crystal  symmetry  system  theory  remark  result
monoclinic ZrO2  P21/c  Hf on Zr's site next to Si on Zr's site, charge 0, C1 symmetry  PBEsol at r²SCAN's lattice  the structure may be metastable in r2SCAN  ⟨d(Si–O)⟩ over 3 O neighbors of the defect Si 1.670 Å
SiH3N(CH3)2/Au(111) (clean surface)  -  associative (non-dissociative) adsorption at 0.86 nm⁻²  rev-vdW-DF2  the same calculation in r2SCAN+rVV10 missed its lab check; the real surface's reconstruction is left out  E_ad (negative values indicate attraction to the surface) -0.76 eV
stibnite (Sb2S3)  -  Zn_i  HSE  -  closest zinc–sulfur distance, charge state +2 2.31 Å; closest zinc–sulfur distance, charge state 0 2.30 Å
bare (111)-oriented Al  -  band of the C-C stretch of CH bonded to two C and Ru (the lower in wavenumber of 2 such; one mode per cell) at the reacting site after the step RuCp2 → Ru(C5H5)* + C5H5*, cell covering 1.1 square nanometres  r²SCAN+rVV10  not checked against measurements; the product may have lower forms  IR intensity per cell from the dynamic dipole normal to the surface 2.9 km/mol